Computed values

[LDA] monoclinic Mg2ZnO3 [No. 11], neutral zinc-site vacancy (V_Zn), simulation box of 24 atoms (remark: doubtful: the moment doesn't fit the electron count, so bands are partly filled on this k-mesh): net μ_spin per cell = 1.555 μB, highest spin magnetic moment among all atomic sites = 0.157 μB
[r²SCAN] orthorhombic GeSiO4 [No. 20], silver dopant on a silicon site (Ag_Si), 1 out of 4: net μ_spin per cell = 1 μB, highest spin magnetic moment among all atomic sites = 0.210 μB
[PBE0] monoclinic AlGa5As6 [No. 8], neutral aluminum on the arsenic site (Al_As) (site 2 of 4), simulation box of 36 atoms: net μ_spin per cell = 2 μB, highest spin magnetic moment among all atomic sites = 0.137 μB
[PBE+U] BeZnO2 [I-42d], Au substituting for Be, 1 in 8: net μ_spin per cell = 1 μB, highest spin magnetic moment among all atomic sites = 0.334 μB
[LDA] skutterudite EuRu4P12, rhodium dopant on a ruthenium site (Rh_Ru), 1 out of 8: net μ_spin per cell = 13.14 μB, highest spin magnetic moment among all atomic sites = 6.581 μB
[PBE] Al2PAs [R3m], neutral Al vacancy (next to 4 P), 32-atom cell (remark: doubtful: the cell, or its vacuum, may be too small for this result): net μ_spin per cell = 0.998 μB, highest spin magnetic moment among all atomic sites = 0.182 μB
[LDA] triclinic Se2S7 [No. 1], arsenic dopant on a selenium site (As_Se) (site 2 of 2), 12.5% As substitution: net μ_spin per cell = 1 μB, highest spin magnetic moment among all atomic sites = 0.211 μB
[PBE] orthorhombic Be3ZnO4 [No. 38], neutral zinc-site vacancy (V_Zn), simulation box of 32 atoms (remark: doubtful: the moment doesn't fit the electron count, so bands are partly filled on this k-mesh): net μ_spin per cell = 1.176 μB, highest spin magnetic moment among all atomic sites = 0.332 μB
[PBE] monoclinic CdMnSe2 [No. 12], neutral cadmium on the manganese site (Cd_Mn), simulation box of 32 atoms: net μ_spin per cell = 5 μB, highest spin magnetic moment among all atomic sites = 4.602 μB
[PBEsol] monoclinic Y2HfTiO7 [No. 8], neutral lithium interstitial (Li_i), simulation box of 33 atoms: net μ_spin per cell = 1 μB, highest spin magnetic moment among all atomic sites = 0.584 μB
[r²SCAN+D3(BJ)] tetragonal HfZr3O8 [No. 115], niobium dopant on a zirconium site (Nb_Zr) (site 1 of 2), 1 out of 12: net μ_spin per cell = 1 μB, highest spin magnetic moment among all atomic sites = 0.466 μB
[PBE] orthorhombic Ba2TiSnO6 [No. 25], fluorine dopant on an oxygen site (F_O) (site 5 of 5), 1 out of 24 (remark: doubtful): net μ_spin per cell = 0.407 μB, highest spin magnetic moment among all atomic sites = 0.105 μB
[r²SCAN] GeCrTe3, neutral tellurium on the chromium site (Te_Cr) in a sheet, simulation box of 30 atoms: net μ_spin per cell = 16 μB, highest spin magnetic moment among all atomic sites = 3.452 μB
[r²SCAN+rVV10] 2H-SnS2, antimony dopant on a tin site (Sb_Sn), 1 out of 9 (remark: doubtful): net μ_spin per cell = 0.481 μB, highest spin magnetic moment among all atomic sites = 0.077 μB
[r²SCAN] monoclinic Mg4ZrSnO8 [No. 10], bismuth dopant on a magnesium site (Bi_Mg) (site 2 of 2), 25% Bi substitution (remark: doubtful): net μ_spin per cell = 0.250 μB, highest spin magnetic moment among all atomic sites = 0.134 μB
[PBE+D3(BJ)] rhombohedral KBe2BO3F2 [No. 155], arsenic dopant on an oxygen site (As_O), 1 out of 12: net μ_spin per cell = 1 μB, highest spin magnetic moment among all atomic sites = 0.371 μB
[PBEsol] monoclinic HfO2, fluorine dopant on an oxygen site (F_O) (4-fold site), 12.5% F substitution: net μ_spin per cell = 1 μB, highest spin magnetic moment among all atomic sites = 0.209 μB
[PBE] cubic AlN [No. 216], carbon dopant on a nitrogen site (C_N), 1 out of 16: net μ_spin per cell = 1 μB, highest spin magnetic moment among all atomic sites = 0.315 μB
[PBE] hexagonal InAlS3 [No. 194], neutral aluminum-site vacancy (V_Al), simulation box of 30 atoms (remark: doubtful): net μ_spin per cell = 0.249 μB, highest spin magnetic moment among all atomic sites = 0.051 μB
[B3LYP] tetragonal LiBeAs [No. 129], neutral arsenic-site vacancy (V_As), simulation box of 48 atoms (remark: doubtful): net μ_spin per cell = 0.500 μB, highest spin magnetic moment among all atomic sites = 0.015 μB
[PBE] rhombohedral GeSiC2 [No. 160], neutral carbon-site vacancy (V_C) (next to 3 Ge and 1 Si), simulation box of 28 atoms: net μ_spin per cell = 2 μB, highest spin magnetic moment among all atomic sites = 0.171 μB
[PBE] cubic CuAlCr4S8 [No. 216], neutral carbon interstitial (C_i), simulation box of 28 atoms: net μ_spin per cell = 22 μB, highest spin magnetic moment among all atomic sites = 2.899 μB
[r²SCAN] trigonal Li5AgCl6 [No. 164], selenium dopant on a chlorine site (Se_Cl) (site 2 of 3), 1 out of 24: net μ_spin per cell = 1 μB, highest spin magnetic moment among all atomic sites = 0.311 μB
[r²SCAN] YSc3AlN5 [Cm], neutral N interstitial, 30-atom cell: net μ_spin per cell = 1 μB, highest spin magnetic moment among all atomic sites = 0.206 μB